DFT-PBEsol predicts that CaCd4La (space group F-43m) (on the lattice of BaCd4La) has a DOS near EF (about ±0.2 eV) of 0.542 states/eV per atom. DFT-r2SCAN gives MnCoPd3Pt3 (space group P-4m2) (on the lattice of MnCoPd3Ni3) a DOS near EF (about ±0.2 eV) of 0.766 states/eV per atom, a spin polarisation in the vicinity of the Fermi level of -11.25 % and a largest local spin magnetic moment μ_spin of 3.834 Bohr magnetons. DFT-PBEsol gives Ti2Ga2SnGe (space group P4mm, tetragonal) (ε_[110] = -0.5%, uniaxial) a DOS near EF (about ±0.2 eV) of 0.639 states/eV per atom, an energy difference ΔE with respect to the unstrained lattice of 0.196 meV atom⁻¹ and a σ_uniaxial (tensile > 0) of -0.830 GPa. LAK predicts that Hf4ZrCN4 (space group R3m, rhombohedral) (ε_[1-100] = +2.4%, uniaxial) has a DOS near EF (about ±0.2 eV) of 0.286 states/eV per atom.